α-Al2O3, substitutional Nb impurity at the Al site, charge +1, spin 1/2, about C1 symmetry, nucleus: Nb with 6 O at 1.90 to 2.09 Å, part of the defect and with the most spin / DD-PBE0 on HSE06 geometries (remark: not checked against measurements) / quadrupole coupling eQVzz/h of ⁹³Nb -93.6 MHz
monoclinic HfO2 (P21/c), Nb on Hf's site next to a vacancy of O, charge 0, spin 1/2, on the O site with 4 Hf at a mean 2.20 Å, about C1 symmetry, nucleus: Nb with 6 O at 2.04 to 2.24 Å, part of the defect and with the most spin / PBEsol on HSE06 geometries (remark: not checked against measurements) / quadrupole coupling eQVzz/h of ⁹³Nb -77.3 MHz
cubic diamond (C), Nb at a substitutional site, charge -1, spin 1, about Td symmetry, nucleus: Nb with 12 C at 1.90 to 2.59 Å, part of the defect and with the most spin / r²SCAN on HSE06 geometries (remark: not checked against measurements) / quadrupole coupling eQVzz/h of ⁹³Nb 0.00 MHz
monoclinic ZrO2 (P2_1/c), substitutional Nb impurity at the Zr site, charge -1, spin 1, about C1 symmetry, nucleus: Nb with 7 O at 2.11 to 2.28 Å, part of the defect and with the most spin / PBEsol on HSE06 geometries (remark: not checked against measurements; the sign means little, as η is near 1) / quadrupole coupling eQVzz/h of ⁹³Nb 38.7 MHz